Computed values

VMoN₂ (space group Imm2, #44) / PET-MAD-S 1.6 (machine-learned potential) / lowest ω_opt(Γ) (< 0 if imaginary): 257.0 cm^-1
L12 PdCu₃, -0.8% equibiaxial strain in (001) / MEAM (force field) / lowest ω_opt(Γ) (< 0 if imaginary): 122.5 cm^-1